First-principles data

r2SCAN meta-GGA gives an O atom (bonded to 1 Ga and 2 Zn; 3.84 Å from the defect) at an O vacancy holding two H (charge +2; as one H on metal and a hydroxyl; the missing O was bonded to 2 In and 1 Zn; nearest metals In at 2.1 Å, In at 2.1 Å, Zn at 2.6 Å, Zn at 3.6 Å and Zn at 3.6 Å) in amorphous InGaZnO4 of low density (5.53 g/cm³) (remark: not checked against measurements; a learned potential made the glass; without the cell's charged background, about 0.2 eV higher per unit of positive charge; with the core hole its sign may differ) an initial-state O 1s binding-energy shift (relative to its element's mean in the defect-free film) of -0.03 eV and an initial-state O 1s binding-energy shift (relative to the same atom without the defect) of 0.15 eV.